First-principles data

amorphous Ga-Zn oxide (Ga:Zn = 1:5), O atom (bonded to 1 Ga and 3 Zn; 3.30 Å from the defect) at interstitial H (charge -1; as H on metal; nearest metals Zn at 1.6 Å, Ga at 2.6 Å, Zn at 2.7 Å, Zn at 3.0 Å and Ga at 3.0 Å) by r2SCAN (remark: such values missed their lab check; a learned potential made the glass; usually not the lowest form at this charge; includes a lasting rearrangement of the glass) => quadrupole coupling C_Q of ¹⁷O 5.35 MHz, field-gradient asymmetry η 0.37